compound, symmetry, system, functional, density of states within about 0.2 eV of the Fermi level [states/eV per atom]
trigonal hafnium titanium vanadium nitride HfTiVN3, P3m1, using the HfTiNbN3 cell parameters, DFT (PBE), 0.551